{"compound": "Nb2Cr3Fe", "space_group": "R-3m", "system": "Ta substituting for Nb, 1 in 8", "method": "r2SCAN meta-GGA", "density of states within about 0.4 eV of the Fermi level [states/eV per atom]": 0.794, "spin polarisation near the Fermi level [%]": 23.04, "net spin moment of the cell [μB]": 13.7, "largest spin moment on one atom [μB]": 2.504}
{"compound": "VW8", "space_group": "I4/mmm, #139", "system": "(110) face, t_film = 13.3 Å", "method": "HSEsol", "remark": "doubtful: it includes the strain energy of another functional's geometry", "surface energy [J/m2]": 3.93}
{"compound": "Ti2WCo3Ge3", "space_group": "Amm2, #38", "system": "(010) face, t_film = 20.9 Å", "method": "HSEsol", "remark": "doubtful: it includes the strain energy of another functional's geometry", "surface energy [J/m2]": 2.04}
{"compound": "LaBiO4", "space_group": "C2/c, #15", "method": "HSE06 hybrid DFT", "onset of strong absorption (10 per μm) [eV]": 3.581, "reflectance at 589 nm [%]": 13.49, "refractive index at 589 nm": 2.161, "extinction coefficient at 589 nm": 0.000, "refractive index at 193 nm": 2.126, "extinction coefficient at 193 nm": 0.263}
{"compound": "Mo2S3Te", "system": "V substituting for Mo (next to 4 S and 2 Te) in a sheet, 1 in 12", "method": "r2SCAN meta-GGA", "remark": "doubtful", "electron affinity [eV]": 5.91}
{"compound": "TiSiO4 (titanium orthosilicate)", "space_group": "P6_3mc, #186", "method": "DFT (PBEsol)", "remark": "doubtful: the cell and its end members may not have kept one structure", "energy of mixing from SiO2 and TiO2 in the P63/mmc structure [meV/atom]": -2.789}
{"compound": "ScPt", "system": "(110) film, about 14 Å thick, with Ir for the outermost Pt", "method": "DFT (PBEsol)", "density of states within about 0.2 eV of the Fermi level [states/eV per atom]": 0.578}
{"compound": "VAl5", "system": "slab model of the (10-10) surface, ~13 Å thick ({11-20} of the parent hexagonal lattice), outermost Al replaced by In", "method": "PBEsol+DMFT", "largest lasting moment of a d shell in the paramagnet [μB]": 2.958, "largest instantaneous moment of a d shell [μB]": 3.281}
{"compound": "Zr3InC", "space_group": "Pm-3m, #221", "method": "HSE06 hybrid DFT", "formation energy [eV/atom]": -0.66}
{"compound": "CaAg2GaS4", "space_group": "I-42m, #121", "system": "substitutional phosphorus impurity at the sulfur site, 1 out of 16", "method": "DFT (PBEsol)", "substitution energy [eV]": 1.64}
{"compound": "YbBi2O4Cl", "space_group": "P4/mmm, #123", "system": "neutral chlorine self-interstitial, 32 atoms per supercell", "method": "r2SCAN meta-GGA", "largest shift of a host atom [Å]": 1.177}
{"compound": "Ni3Sn", "space_group": "I4/mmm, #139", "system": "(100) face, t_film = 7.5 Å", "method": "v2-sregTM", "density of states within about 0.2 eV of the Fermi level [states/eV per atom]": 1.195}